Calculated properties

- reduced-density amorphous InGaZnO₄ (ρ = 4.75 g cm⁻³), In atom (bonded to 5 O; 2.74 Å from the defect) at interstitial H (charge -1; as a hydroxyl; nearest metals In at 2.7 Å, In at 2.8 Å, In at 2.8 Å, Ga at 2.8 Å and Ga at 2.9 Å): r²SCAN (remark: such values missed their lab check, which had only other elements; a learned potential made the glass; it may ionize in a larger cell; metals trap two of the electrons, and in HSE06 such forms are almost never as stable as charge +1; includes a lasting rearrangement of the glass) nuclear quadrupole interaction constant C_Q(¹¹⁵In) -385 MHz, EFG asymmetry parameter η 0.52